yttrium tetraboride (100)/hexaindium heptasulfide (101) junction | r2SCAN+rVV10 (remark: this method failed a lab check: work of separation) | work of separation per unit area: 1.78 J/m2